DFT results

When Ir$_2$ZnAl (#225) is calculated with r²SCAN, the atomic volume is 13.5 Å³/atom.

We ran r2SCAN+rVV10 on C$_5$FeS$_5$ (#15) (external pressure of 4 GPa) and found that its atomic volume is 17.8 Å³/atom.